DFT results

According to PBE, Mg6SnZnSe8 [C2/m] (remark: doubtful: the gap is so narrow that the bands may be inverted) has a hole mass (harmonic mean over directions) of 0.578 m_e. At the PBE level, Ga4AlPAs4 [Cm] (+1.5% biaxial strain in the (001) plane) shows a hole mass (harmonic mean over directions) of 0.141 m_e. According to GFN1-xTB (tight binding), Cu2HgBr4 [I-42m] (remark: doubtful) has a hole mass (harmonic mean over directions) of 4.479 m_e. According to PBE, YGe2SbTe5 [P3m1] (at 4 GPa) has a hole mass (harmonic mean over directions) of 0.069 m_e.